At the PBEsol ΔSCF on r2SCAN+rVV10 geometries level, an O atom (in C6H15O3Si; bonded to C and Si; one of 2 alike) of the adsorbed product of the step O-H* + Si(OEt)4 → O-Si(OEt)3* + EtOH on a-SiO2 with OH coverage of 4.1 nm⁻² (at a coverage of 0.69/nm²) (remark: its lab check passed, but had no case like this; one small patch, and a learned potential made the glass; the surface is metastable, as it has a lower form; the product may have lower forms) shows a core-level O 1s binding energy (from the vacuum level of the adsorbate-free surface, calibrated to one measured line) of 537.81 eV and a core-level O 1s binding-energy shift (relative to the substrate's own line) of -0.35 eV.